Simulation summary

| compound | case | method | remark | mean nearest-neighbor cation–anion distance in cation layer 1 from the polarization's positive face [Å] | mean nearest-neighbor cation–anion distance in cation layer 2 from the polarization's positive face [Å] | mean nearest-neighbor cation–anion distance in cation layer 3 from the polarization's positive face [Å] | mean nearest-neighbor cation–anion distance in cation layer 4 from the polarization's positive face [Å] | mean nearest-neighbor cation–anion distance in cation layer 5 from the polarization's positive face [Å] | mean nearest-neighbor cation–anion distance in cation layer 6 from the polarization's positive face [Å] |
|---|---|---|---|---|---|---|---|---|---|
| a free-standing (011) film of 8 cation layers cut from polar orthorhombic (Pca21) Hf0.5Zr0.5O2 | polar axis c, Hf and Zr in alternate planes, with 1 × (O replaced by NH) on each face per 37 Å² cell, faces named by its polarization as cut | r2SCAN+rVV10 | not checked against measurements; the film left that phase as it relaxed, and what it became depends on the search | 2.120 | 2.141 | 2.117 | 2.123 | 2.124 | 2.117 |
| polar o-phase (Pca21) HfO2 (011) film with 8 layers of metal ions and vacuum on both sides | polar axis c, with 1 HCl taken up on each face per 37 Å² cell | r2SCAN+rVV10 | not checked against measurements; it may have no barrier to the lower form; only metastable | 2.124 | 2.137 | 2.111 | 2.119 | 2.114 | 2.119 |
| polar o-phase (Pca21) ZrO2 (011) film with 12 layers of metal ions and vacuum on both sides | polar axis c, with 1 × (OH⁻ added on the positive face and H⁺ added on the negative face) per 38 Å² cell | r2SCAN+rVV10 | not checked against measurements | 2.092 | 2.142 | 2.152 | 2.149 | 2.149 | 2.148 |